Simulation summary

r²SCAN+rVV10 predicts that triclinic C2H9NO6P2 (space group P-1) has an effective mass of holes at 13° to the bc-plane normal of 1.7 m₀, a hole effective mass m_h* at 22° from [010] of 5.0 m₀ and a hole effective mass at 19° from the normal to the ab plane of 11 m₀.